Calculated properties

| compound | symmetry | method | remark | result | experimental value |
|---|---|---|---|---|---|
| Hf2O5Zn | Cmcm | LAK | doubtful: it includes the strain energy of another functional's geometry | formation energy -3.35 eV/atom | - |
| NiO | R-3m | DFT-PBEsol | - | lattice parameter a 2.923 angstrom; c 7.092 angstrom; ρ 7.092 g cm⁻³; mean NN distance 2.060 angstrom | a = 4.18 Å (NaCl type, rhombohedrally distorted), density 6.79 g/cm³ (trigonal, 296 K, X-ray density) |